Calculated properties

1. O3PbZr (#38), +1.5% [010] uniaxial strain: DFT-PBEsol d_max from Pb to its first coordination shell 2.646 Å, average transverse strain -0.496 %
2. Au4P4PbSn (#38), -0.75% equibiaxial strain in (001): DFT-PBE d_max from Pb to its first coordination shell 3.334 Å, out-of-plane strain ε⊥ for the (001) orientation 0.411 %
3. Ge3N8PbSi2 (#6), -1.2% [010] uniaxial strain: DFT-PBE d_max from Pb to its first coordination shell 2.173 Å, average transverse strain 0.213 %
4. Pb3ZrTi2O9 (Pmm2): DFT-PBEsol d_max from Pb to its first coordination shell 2.892 Å
5. PbSi5 (#12), +1% equibiaxial strain in (010): DFT-PBEsol d_max from Pb to its first coordination shell 2.664 Å, out-of-plane strain ε⊥ for the (010) orientation -0.605 %
6. BaPbSn2O6 (Amm2), -1.5% biaxial strain in the (100) plane: DFT-r2SCAN d_max from Pb to its first coordination shell 2.454 Å, out-of-plane strain ε⊥ for the (100) orientation 0.973 %
7. HgPb2Sn (#8), under 3 GPa pressure: DFT-PBEsol d_max from Pb to its first coordination shell 3.473 Å, (V − V0)/V0 -5.183 %
8. LaNbO6Pb2 (#25), -1% [001] uniaxial strain: DFT-PBEsol d_max from Pb to its first coordination shell 2.784 Å, average transverse strain 0.221 %
9. PdZnPb8 (C222), +1.6% biaxial strain in the (010) plane: DFT-PBEsol d_max from Pb to its first coordination shell 3.027 Å, out-of-plane strain ε⊥ for the (010) orientation -2.009 %
10. O9Pb3SnTi2 (#25), +3.6% equibiaxial strain in (010): DFT-PBE d_max from Pb to its first coordination shell 2.980 Å, out-of-plane strain ε⊥ for the (010) orientation -2.531 %
11. CdPb3SeTe3 (#47): DFT-PBEsol d_max from Pb to its first coordination shell 3.224 Å
12. SrPbTi2O6 (Pmm2), +1.6% biaxial strain in the (100) plane: DFT-PBEsol d_max from Pb to its first coordination shell 2.550 Å, out-of-plane strain ε⊥ for the (100) orientation -1.022 %
13. HfNb2O9Pb3 (#65): DFT-PBEsol d_max from Pb to its first coordination shell 2.897 Å